Simulation summary

monoclinic Hf2S2SnTe6Ti [P2/m] by vdW-DF-cx (remark: doubtful: it includes the strain energy of another functional's geometry) => energy of mixing from Hf2TiSnS8 and Hf2TiSnTe8 in the P2/m structure 5.337 meV/atom